Calculated properties

crystal; symmetry; case; method; remark; result
ligand substitution in water (C4H4O5²⁻ + [Ru(H2O)6]³⁺ ⇌ [Ru(C4H4O5)(H2O)4]⁺ + 2 H2O); -; ligand, in any protonation state: L-malate; PBE0-D3(BJ)/SMD//B3LYP-D4 with 12 explicit outer waters; "the same calculation in ωB97M-V/SMD missed its lab check; the method's mean absolute error on like measurements is 2.2 log units"; log stability constant (log₁₀ K) at 25 °C 13.5
c-boron nitride; -; Sb_B, charge +2, no free-carrier scattering, 1e20 defects/cm³, 300 K, relaxation-time approximation; PBEsol (partly with r2SCAN force constants) + T-matrix and Boltzmann transport; "the same calculation in r2SCAN missed its lab check on dopants that give free carriers; the defect's scattering is probably a little low; from a small supercell, whose images affect the defect strongly"; "ν at 50% cumulative κ_L 12 THz; MFP below which phonons contribute 50% of the lattice thermal conductivity 81 nm"
lead sulfide; Fm-3m, #225; shear displacement of 1/2[1-10] across the (110) slip plane; PBEsol on r2SCAN geometries; "not checked against measurements; the crystal is soft or unstable, so it depends on the cell's height"; unstable stacking-fault energy, relaxed only along the normal 430 mJ/m²
α-quartz silica; P3_221, #154; V_O-V_Si, net spin 1 μB at charge -1 and 0 μB at charge -2; r²SCAN; "it has rearranged away from the named sites; this method missed its lab check"; "charge-state transition level (-/2-) referenced to the VBM 3.05 eV; charge-state transition level (-/2-) under the CBM 3.56 eV"
the first intermediate in the aqueous cleavage of the Si-Si bond of SiH2(SiH3)-SiH3 (a cluster model of silicon) by OH⁻ with N(CH3)4⁺; -; "3 further explicit waters, etchant at 1 mol/L, its parts already together, associative path; at this point: adduct"; B3LYP-D4/C-PCM; -; "r(Si–Si_leaving) 2.347 Å; length of the new Si-O bond 1.861 Å; angle between the newly formed bond and the leaving-group bond 96 degrees"
dissociative electron attachment to gas-phase RuCl2 yielding Cl⁻ and RuCl; -; -; PBE0-D3(BJ)//ωB97X-D3(BJ); not checked against measurements; thermodynamic energy threshold E_thr at 0 K 0.48 eV
monoclinic zirconia; -; Al_Zr, charge -1, no free-carrier scattering, 1e20 defects/cm³; PBEsol (partly with r2SCAN force constants) + T-matrix and Boltzmann transport; "the same calculation in r2SCAN missed its lab check on dopants that give free carriers; the host's anharmonic force constants fit less well than usual"; "average phonon-defect scattering rate at 1.5 THz due to the mass difference only 0.24 ns⁻¹; average phonon-defect scattering rate at 2 THz due to the mass difference only 0.72 ns⁻¹; average phonon-defect scattering rate at 3 THz due to the mass difference only 4.1 ns⁻¹; average phonon-defect scattering rate at 4 THz due to the mass difference only 12 ns⁻¹; average phonon-defect scattering rate at 6 THz due to the mass difference only 50 ns⁻¹; average phonon-defect scattering rate at 8 THz due to the mass difference only 53 ns⁻¹"
Li2PdH2; I4/mmm, #139; r2SCAN structure; r2SCAN+SOC; -; "ρλ along the a axis at constant λ 25.3 ×10⁻¹⁶ Ω m²; (ρ₀λ)_c, constant mean free path 463 ×10⁻¹⁶ Ω m²; resistivity-mean free path product ρλ in the constant-λ approximation (from the orientationally averaged conductivity) 36.9 ×10⁻¹⁶ Ω m²"
hydrogen-covered InN(0001); -; "reaction Mg(C5H5)2(g) + H* → MgC5H5* + C5H6(g) (exchange with a surface group; the molecule's C atom bonds to the surface group's H atom, and the rest of the molecule stays on the surface) at a surface In atom, H on three top atoms in four, 1.30 nm² cell"; rev-vdW-DF2//r2SCAN+rVV10; not checked against measurements; "activation barrier from an intermediate 1.10 eV; energy of the transition state above the separated reactants 0.12 eV; E_a,rev (from an intermediate) 0.73 eV; overall energy barrier including desorption (largest rise from any state to a later one) 1.10 eV"
bare (100) face of TiN; -; "surface Ti atom (bonded to 5 N, and to Cl of the adsorbate; 0.1 Å below the adsorbate-free surface's top heavy atom; one of 4 alike) beside intact adsorbed SiCl4, coverage 0.86 per nm²"; r2SCAN on r2SCAN+rVV10 geometries; at best metastable, as a reacted form is lower; "ground-state partial charge on Ti from Bader analysis 1.82 e; atoms-in-molecules (AIM) charge on Ti with the core vacancy present and its charge counted 1.44 e"
H⁺ bonded to N at the 180° (21-30) domain wall in wurtzite AlN; -; an IDB* with a kink every 2½ cells, whose step moves those kinks, charge +1, one defect per 82 Å² of wall; LDA on r2SCAN+rVV10 geometries; "not checked against measurements; the defect partly reverses its neighbours; uncorrected for its images' field, which can attract the wall"; "E_b to the domain wall (positive if attractive) 0.572 eV; abs(E_domain 1 − E_domain 2) of the defect 0.000 eV"
TaSi2; P6222; antisite disorder, long-range order parameter 0.50, where 1 is ordered and 0 random; PBEsol; "the lattice partly rebuilt itself on relaxing; a cell changed shape, which a film might not allow"; "typical spacing from one tantalum atom to the closest other tantalum atom 2.86 Å; typical separation of Ta from its nearest Si neighbour 2.57 Å; typical spacing from one silicon atom to the closest other silicon atom 2.46 Å"